{"compound": "Cs2K2PdTe2Cl2", "space_group": "Pbam", "method": "r2SCAN+rVV10", "net spin moment [μB/atom]": 0.0}
{"compound": "Hf5Sn2B8", "space_group": "P-6m2", "method": "r2SCAN meta-GGA", "ΔHf [eV atom⁻¹]": -0.9}
{"compound": "Rb3NbTeS3", "space_group": "P1", "method": "r2SCAN+rVV10", "crystal density [g cm⁻³]": 3.48, "decomposition energy (negative if stable) [meV atom⁻¹]": 28, "E_coh per atom [eV atom⁻¹]": 3.96}
{"compound": "Sr2La3Ge3(11-22) slab", "space_group": "P63/mcm", "method": "r2SCAN meta-GGA", "surface energy [J/m2]": 0.8}
{"compound": "ordered InTe0.5Se0.5", "space_group": "R3m", "method": "r2SCAN+rVV10", "volume per atom [Å3/atom]": 33}
{"compound": "CsBa7Zr8O24", "space_group": "Pm-3m", "method": "r2SCAN meta-GGA", "volume per atom [Å3/atom]": 15}
{"compound": "PrC12Br2", "space_group": "C2/m", "method": "r2SCAN+rVV10, for its lowest face", "E_surf [J/m2]": 0.13, "work function Φ [eV]": 3.82}
{"compound": "La4Ni13Br", "space_group": "R-3m", "method": "r2SCAN meta-GGA", "shear modulus of elasticity [GPa]": 21, "Young's modulus E [GPa]": 56}
{"compound": "BaAg2O2", "space_group": "I41/amd", "method": "r2SCAN+rVV10", "shear modulus of elasticity [GPa]": 23, "Young's modulus E [GPa]": 62}
{"compound": "Bi2Ti2O7 (bismuth pyrotitanate)", "space_group": "Cc", "system": "(021) slab", "method": "r2SCAN meta-GGA", "surface energy [J/m2]": 0.7}
{"compound": "KBa2Pt8", "space_group": "P3m1", "system": "(10-11) surface", "method": "r2SCAN meta-GGA", "surface energy [J/m2]": 1.1}
{"compound": "CoRuOsAu2Al4", "space_group": "Cmcm", "method": "r2SCAN meta-GGA", "volume per atom [Å3/atom]": 14}